## tetragonal NiAuCo in I4mm
PBEsol+DMFT results
largest persistent d-electron local moment in the paramagnet: 1.564 Bohr magnetons
max. instantaneous d moment: 1.840 Bohr magnetons

## rutile VO2 in P42/mnm, at 2.5 GPa
PBEsol+DMFT results
largest persistent d-electron local moment in the paramagnet: 0.634 Bohr magnetons
max. instantaneous d moment: 1.571 Bohr magnetons
quasi-particle mass in units of the bare band mass: 1.995

## cubic Ga4Mn in Im-3m, +1% isotropic strain within the (111) plane
PBEsol+DMFT results
largest persistent d-electron local moment in the paramagnet: 0.714 Bohr magnetons
max. instantaneous d moment: 2.033 Bohr magnetons
quasi-particle mass in units of the bare band mass: 1.757

## trigonal Nb3Ta2TiN6 in P3m1
PBEsol+DMFT results
largest persistent d-electron local moment in the paramagnet: 0.225 Bohr magnetons
max. instantaneous d moment: 1.571 Bohr magnetons
quasi-particle mass in units of the bare band mass: 1.207

## orthorhombic Sn3Mo2Si in Fmm2
PBEsol+DMFT results
largest persistent d-electron local moment in the paramagnet: 0.124 Bohr magnetons
max. instantaneous d moment: 1.734 Bohr magnetons
quasi-particle mass in units of the bare band mass: 1.098

## cubic AlNiFeTi in F-43m, +3% isotropic strain within the (001) plane
PBEsol+DMFT results
largest persistent d-electron local moment in the paramagnet: 0.530 Bohr magnetons
max. instantaneous d moment: 1.751 Bohr magnetons
quasi-particle mass in units of the bare band mass: 1.647

## tetragonal Al4Co6VMn in I4/mmm
PBEsol+DMFT results
largest persistent d-electron local moment in the paramagnet: 3.325 Bohr magnetons
max. instantaneous d moment: 3.534 Bohr magnetons

## tetragonal NbHf2Sb in P4/mmm
PBEsol+DMFT results
largest persistent d-electron local moment in the paramagnet: 0.081 Bohr magnetons
max. instantaneous d moment: 1.701 Bohr magnetons
quasi-particle mass in units of the bare band mass: 1.051

## tetragonal ZnTi4 in I4/mmm
PBEsol+DMFT results
largest persistent d-electron local moment in the paramagnet: 0.243 Bohr magnetons
max. instantaneous d moment: 1.718 Bohr magnetons
quasi-particle mass in units of the bare band mass: 1.220

## ZrNbAlC in P-6m2
PBEsol+DMFT results
largest persistent d-electron local moment in the paramagnet: 0.000 Bohr magnetons
max. instantaneous d moment: 1.695 Bohr magnetons
quasi-particle mass in units of the bare band mass: 1.029

## cubic GaPtNb in F-43m
PBEsol+DMFT results
largest persistent d-electron local moment in the paramagnet: 0.018 Bohr magnetons
max. instantaneous d moment: 1.724 Bohr magnetons

## tetragonal Au8TiZr in P4/m
PBEsol+DMFT results
largest persistent d-electron local moment in the paramagnet: 0.381 Bohr magnetons
max. instantaneous d moment: 1.685 Bohr magnetons
quasi-particle mass in units of the bare band mass: 1.223

## TiCrNiAl in F-43m, +2.4% uniaxial strain along [001]
PBEsol+DMFT results
largest persistent d-electron local moment in the paramagnet: 2.346 Bohr magnetons
max. instantaneous d moment: 2.880 Bohr magnetons

## tetragonal RhPtB2 in I-4m2, external pressure of 4.5 GPa
PBEsol+DMFT results
largest persistent d-electron local moment in the paramagnet: 0.102 Bohr magnetons
max. instantaneous d moment: 1.250 Bohr magnetons
quasi-particle mass in units of the bare band mass: 1.091

## trigonal Mo2Nb2CN3 in P3m1
PBEsol+DMFT results
largest persistent d-electron local moment in the paramagnet: 0.069 Bohr magnetons
max. instantaneous d moment: 1.685 Bohr magnetons
quasi-particle mass in units of the bare band mass: 1.089

## trigonal Pb2AuNi in P-3m1
PBEsol+DMFT results
largest persistent d-electron local moment in the paramagnet: 0.112 Bohr magnetons
max. instantaneous d moment: 0.971 Bohr magnetons
quasi-particle mass in units of the bare band mass: 1.239